Computed values

cubic Cd3BeS4 (P-43m), -0.5% biaxial strain in the (001) plane | PBEsol | energy relative to the unstrained cell 0.307 meV/atom | mean in-plane stress, positive in tension -0.354 GPa
tetragonal PtS (platinum(II) sulfide) (P4_2/m), -1.5% biaxial strain in the (001) plane | SevenNet-l3i5 (machine-learned potential) | energy relative to the unstrained cell 4.304 meV/atom | mean in-plane stress, positive in tension -2.666 GPa
cubic CuRuHf2 (Fm-3m), -0.8% uniaxial strain along [110] | PET-OMAD-S (machine-learned potential) | energy relative to the unstrained cell 0.427 meV/atom | uniaxial stress, positive in tension -1.041 GPa
MgCdZn4Se2Te4 (C222), +3.6% shear strain between [100] and [010] | r²SCAN | energy relative to the unstrained cell 2.989 meV/atom | shear stress 0.939 GPa
BaSr2ZnSi2O8 (P-3m1), -0.75% biaxial strain in the (11-20) plane | PET-OMat-S+D3(BJ) (machine-learned potential) | energy relative to the unstrained cell 1.006 meV/atom | mean in-plane stress, positive in tension -1.649 GPa
Cs2MgI2Cl2 (I4/mmm), -0.75% uniaxial strain along [100] | PBEsol | energy relative to the unstrained cell 0.158 meV/atom | uniaxial stress, positive in tension -0.171 GPa
rhombohedral Bi2Sb2S3Te3 (R-3m), +6.75% shear strain between [1-100] and [0001] | HSE06+D3(BJ) | energy relative to the unstrained cell 14.45 meV/atom | shear stress 2.531 GPa
orthorhombic TiGeSi2O8 (Immm), +0.8% biaxial strain in the (001) plane | rigid-ion Morse (force field) | energy relative to the unstrained cell 2.411 meV/atom | mean in-plane stress, positive in tension 5.220 GPa
monoclinic AlAuS2 (C2/c), +1.5% biaxial strain in the (001) plane, other dimensions held | r²SCAN | energy relative to the unstrained cell 6.037 meV/atom | mean in-plane stress, positive in tension 3.261 GPa
CuBC4N4 (P-43m), -0.8% biaxial strain in the (001) plane | PBEsol | energy relative to the unstrained cell 0.167 meV/atom | mean in-plane stress, positive in tension -0.214 GPa
tetragonal Au2Nb3 (I4/mmm), -1.5% uniaxial strain along [100] | PET-OMat-S (machine-learned potential) | energy relative to the unstrained cell 1.450 meV/atom | uniaxial stress, positive in tension -1.723 GPa
trigonal Sn3Ge8Si (P3m1), +4.5% shear strain between [11-20] and [0001] | GFN1-xTB (tight binding) | energy relative to the unstrained cell 3.384 meV/atom | shear stress 0.926 GPa